DFT results

Crystal	Space group	Case	Theory	Remark	Result
Zr3Zn	I4/mmm	(001) face	r2SCAN meta-GGA	-	surface energy γ 1.6 J m-2
HfZr3BN3	Pm-3m	-	r2SCAN+rVV10	-	bulk elastic modulus 243 GPa
Ta5Se2	I4/mmm	-	vdW-DF3-opt2	-	cell volume per atom 19 Å^3/atom
TiW3	Immm	(015) face	r2SCAN meta-GGA	-	surface energy γ 3.4 J m-2
URhGe	Pnma	-	r2SCAN meta-GGA	-	formation energy per atom -0.7 eV/atom
Cs3AuPb4	Pmmn	-	r2SCAN meta-GGA	-	cell volume per atom 46 Å^3/atom
NiPdSi2	Pmc2_1	(110) face, sites: 1	RPA, on RPBE's structures	-	E_ads^RPA(H2O) -0.40 eV; E_ads^RPA(NH3) -0.94 eV; RPA adsorption energy difference (H2O minus NH3) 0.54 eV
A15 V3As	-	(100) face	GGA-PBEsol	-	surface energy γ 2.6 J m-2
BaErAl3SiO3N4	P63mc	-	r2SCAN+rVV10	-	cell volume per atom 12 Å^3/atom
SrGe4O9	P321	(10-10) face, atoms: as cut	HSE06, as a correction to r2SCAN	-	HSE06 depth of the valence band maximum below the vacuum level 7.77 eV; electron affinity χ calculated with HSE06 2.55 eV
TbBr	R-3m	(0001) face	r2SCAN+D4	-	surface energy γ 0.1 J m-2
Ca2YNbO6	P2_1/c	-	r2SCAN meta-GGA	-	cell volume per atom 13 Å^3/atom
La16FeCu15Sb32	I-42m	-	r2SCAN+rVV10	-	total magnetic moment per atom 0.0 μB per atom
K2Sn(SO4)2	R-3m	-	r2SCAN meta-GGA	-	cell volume per atom 14 Å^3/atom
Si7C	P-43m	-	r2SCAN meta-GGA	-	shear modulus μ 81 GPa; E-modulus 197 GPa
LiZr36	P-6m2	non-spin-polarized	r2SCAN meta-GGA	-	density 6.35 g/cc; cohesion energy 5.50 eV/atom; total DOS at the Fermi energy 0.768 per eV per atom
NiAs-type PdTe	-	(10-10) face	the study of adsorption in BEEF-vdW (on RPBE's structures)	-	σ_BEEF-vdW(ΔE_ads(H)) 0.12 eV; σ_BEEF-vdW(ΔE_ads(S)) 0.18 eV; BEEF-vdW ensemble uncertainty in the adsorption energy difference between H and S 0.10 eV
BeCdSi2As4	I-4	-	HSE06 hybrid DFT	-	formation energy per atom -0.2 eV/atom
SrPrCuSe3	Pnma	-	r2SCAN meta-GGA	-	cell volume per atom 26 Å^3/atom
orthorhombic As2O5	-	-	r2SCAN for the defects, against the other code's G0W0 band edges	-	p-type Fermi-level pinning energy relative to the G₀W₀ valence band maximum 2.00 eV; depth of the n-type pinning level below the G₀W₀ quasiparticle CBM -0.83 eV
Y2Pd5Au5	C2/m	-	r2SCAN meta-GGA	-	cell volume per atom 18 Å^3/atom
CeRu2B	Pnma	-	r2SCAN meta-GGA	-	formation energy per atom -0.5 eV/atom
BeSiSb2	I-42d	(211) surface	r2SCAN+rVV10	may be polar	surface energy γ 1.0 J m-2
Rb2LiGaF6	R-3m	-	HSE06 hybrid DFT	-	calculated E_gap 8.9 eV
MgAl2SiN4	Pmn2_1	-	r2SCAN meta-GGA	-	hydrogenic donor binding energy 79.6 meV; effective Bohr radius of a hydrogenic donor 11.0 angstrom; total (electronic + ionic) dielectric constant ε0 for screening of a point charge 8.2
AgGaTe2	I-42d	-	an optimally tuned hybrid (PBE-based)	-	tuned percentage of short-range HF exchange 30.3 %; spatial spread of the Wannier orbital on which the hybrid functional is tuned 3.18 Å²
ZrPdGe	Pnma	-	r2SCAN meta-GGA	-	cell volume per atom 17 Å^3/atom
TiCd5	Cmmm	-	r2SCAN meta-GGA	-	maximum atomic magnetic moment μ_max 1.30 μB; magnetization 0.00 T; unsigned degree of spin polarisation at EF 0.00 %; energy of the lowest non-ferromagnetic order relative to the ferromagnetic state -46 meV per magnetic atom
Ag3F8	P2_1/c	-	r2SCAN meta-GGA	-	bulk elastic modulus 28 GPa
La2MgO4	Cmce	-	r2SCAN meta-GGA	-	density 6.32 g/cc; E_hull (compound itself excluded from the hull) 35 meV atom⁻¹; cohesion energy 6.44 eV/atom
RbAuSnSe3	P4cc	-	r2SCAN+rVV10	-	density 5.88 g/cc; E_hull (compound itself excluded from the hull) -13 meV atom⁻¹; cohesion energy 3.36 eV/atom
La5Os2O12	C2/m	-	r2SCAN meta-GGA	-	density 7.30 g/cc; E_hull (compound itself excluded from the hull) 44 meV atom⁻¹; cohesion energy 6.56 eV/atom